Computed values

Compound	Space group	Case	Theory	Result	expt.
Ta2NbC3	P-3m1, #164	Sn on the Nb site, 1 in 4	r2SCAN meta-GGA	lattice constant a 3.176 Å; lattice constant c 7.767 Å; mean distance from the doped site to its 6 nearest neighbours 2.270 Å; change in volume per atom 1.378 %	-
AgAl4	P-6m2, #187	Pb on the Ag site, 16.7% Pb	GGA-PBEsol	lattice constant a 2.854 Å; lattice constant c 24.19 Å; mean distance from the doped site to its 12 nearest neighbours 3.181 Å; change in volume per atom 4.503 %	-
Ga3Al2N5	I-4m2, #119	Si on the Ga site (site 2 of 2), 1 in 15	GGA-PBE	lattice constant a 3.176 Å; lattice constant c 22.37 Å; mean distance from the doped site to its 4 nearest neighbours 1.789 Å; change in volume per atom -0.229 %	-
chalcopyrite silver gallium sulfide	-	-	GGA-PBEsol	lattice constant a 5.668 Å; density 4.727 g/cm³; mean distance to the nearest neighbour 2.356 Å; mean distance from S to its 4 nearest neighbours 2.404 Å	a = 5.755 Å, density 4.72 g/cm³ (chalcopyrite, X-ray)